Computed values

aluminum nitride in F-43m by PBE → unit-cell edge length a 4.401 Å, ρ_calc 3.194 g cm⁻³, nearest-neighbor distance averaged over all atoms 1.906 Å, minimum Al–neighbor distance d_min 1.906 Å [measured: a = 4.38 Å (zincblende, 298 K); AlN (2H, P63mc): density 3.26 g/cm³]
Zr2CN in P4/mmm, -2.4% biaxial strain in the (001) plane by PBE → unit-cell edge length a 3.213 Å, lattice parameter c 4.700 Å, ρ_calc 7.136 g cm⁻³, nearest-neighbor distance averaged over all atoms 2.272 Å, minimum distance from N to its nearest neighbors 2.272 Å, d_max from N to its first coordination shell 2.350 Å
CdMgSSe in P3m1 by PBE → unit-cell edge length a 4.209 Å, lattice parameter c 13.70 Å, ρ_calc 3.914 g cm⁻³, nearest-neighbor distance averaged over all atoms 2.535 Å, minimum distance from Cd to its nearest neighbors 2.569 Å, d_max from Cd to its first coordination shell 2.672 Å
Ge8SiC in Imm2 by PBE → unit-cell edge length a 3.884 Å, lattice parameter b 3.888 Å, lattice parameter c 27.66 Å, ρ_calc 4.938 g cm⁻³, nearest-neighbor distance averaged over all atoms 2.360 Å